Calculated properties

According to PBE0-D3(BJ)//ωB97X-D3(BJ), gaseous Sn(hmds) (name: (bis(trimethylsilyl)amido)tin) (remark: not checked against measurements) has an IP_vert of 6.07 eV, an adiabatic IE of 5.70 eV, an electron affinity (vertical) of 0.83 eV, an adiabatic electron affinity (AEA) of 1.13 eV and an anion vertical electron detachment energy (VEDE) of 1.31 eV.

According to HSE06 on r²SCAN geometries (VASP), the He interstitial at an extrinsic (111) SF in cubic GaAs [F-43m] (charge state 0) (remark: not checked against measurements) has a minimum segregation energy over sites in or beside the fault (negative for attraction) of -0.189 eV.

At the r²SCAN+rVV10 level, a surface Hf atom (bonded to 5 O and N, and to Cl of the adsorbate; 1.2 Å below the adsorbate-free surface's top heavy atom) beside the adsorbed product of the step N-H* + HfCl4 → N-HfCl3* + HCl on aminated monoclinic HfO2(001) slab with 3.8 NH2 and 3.8 OH per nm², both in bridge sites (adsorption density 0.95 nm⁻²) (remark: the surface is metastable, as it has a lower form; the product may have lower forms) shows a shortest Hf–O bond length of 1.96 Å, a distance from Hf to its farthest bonded O neighbor of 2.23 Å, a Hf-N bond distance of 2.18 Å and a Hf–Cl(ads) bond length of 2.78 Å.

At the HSE06 level, the arsenic–carbon complex (As_Si–C_Si) in α-quartz SiO2 [P3_221] (charge 0, spin 1/2, about C1 symmetry, nucleus: O with 1 C at 1.38 Å and 1 As at 1.90 Å, 1.9 Å from the atom with the most spin) (remark: this charge is never the stable one) shows a ¹⁷O A_iso of -97.2 MHz, an electron–nuclear dipolar coupling constant T for ¹⁷O (A∥ = A_iso + 2T) of -49.0 MHz, a ¹⁷O nuclear quadrupole coupling e²Qq/h of -9.50 MHz, an asymmetry parameter of the electric-field-gradient (EFG) tensor of 0.89, a spin-up minus spin-down electron count in the atom's Voronoi cell of 0.264 electrons and a Ns↑ − Ns↓ in the atom's PAW sphere of 0.013 electrons.

At the r²SCAN+rVV10 level, wurtzite-type Al0.75Sc0.25N with zinc substituted on 8.33% and zirconium on 8.33% of the cation sites (zero external stress, random alloy modelled by one Al28Sc12Zr4Zn4N48 SQS) shows an effective coordination number of zinc of 3.9, a d_mean(Zn), bond length of 2.051 Å, an effective coordination number of nitrogen of 3.8 and a d_mean(N), bond length of 1.955 Å.

According to r²SCAN-D4/SMD//B3LYP-D4, the aqueous cleavage of the Si-O bond of Si(OSi(OH)3)(OH)2-OSi(OH)3 (a cluster model of SiO2) by water (associative mechanism, in pure water, 3 extra water molecules treated explicitly) (remark: this method missed its lab check) has a G_rel of the reactant complex (RC) at 25 °C, with the infinitely separated reactants set to zero of -13.1 kJ/mol, a ΔG of the first intermediate (adduct) vs. separated reactants at 25 °C of 65.4 kJ/mol, a Gibbs free energy of the second intermediate (adduct) relative to the separated reactants at 25 °C of 64.4 kJ/mol and a Gibbs free energy of the product complex relative to the separated reactants at 25 °C of 4.5 kJ/mol.

According to LDA on r²SCAN+rVV10 geometries, a short-circuited Ru(0001)/Hf0.5Zr0.5O2(001)/Ru(0001) capacitor with a polar Pca2_1 film (8 cation layers, ordered alloy, hcp Ru strained to match the film, abrupt interfaces, single domain, polarization referenced to cubic fluorite) (remark: the same calculation in HSE06 missed its lab check; the electrode is strained by up to 5.9%) has an n-type Schottky barrier with polarisation pointing away from the interface of 1.79 eV, a Schottky barrier for electrons ΦBn (P toward the contact) of 1.97 eV, a φBp at the interface where P points from the electrode into the film of 2.21 eV and a p-type Schottky barrier with polarisation pointing towards the interface of 2.03 eV.

At the r²SCAN-D4/SMD//B3LYP-D4 with no outer waters level, the inner-sphere complexation of [ScF(H2O)5]²⁺ with F⁻ in water to give [ScF2(H2O)4]⁺ and H2O (remark: the same calculation in ωB97M-V/SMD missed its lab check; the method's mean absolute error on like measurements is 8.8 log units) shows a common logarithm of the equilibrium binding constant at 25 °C of 23.2.